crystal & symmetry & case & method & result \\
\hline
Ta2W2Ti & C2/m & - & PBEsol+DMFT & largest persistent d-electron local moment in the paramagnet 0.188 μ_B; largest instantaneous d-shell magnetic moment 1.607 μ_B; quasiparticle mass enhancement 1.063 \\
CoPSe & P213 & - & HSEsol+SOC & softest optical mode frequency at q = 0 (negative if unstable) 171.6 cm^-1 \\
Li2InGaO4 & I-4 & at 3 GPa & r2SCAN meta-GGA & volume 11.4 Å³ per atom \\
MnCo2Ge & Fm-3m & - & PET-OMat-S (machine-learned potential) & volume 11.8 Å³ per atom \\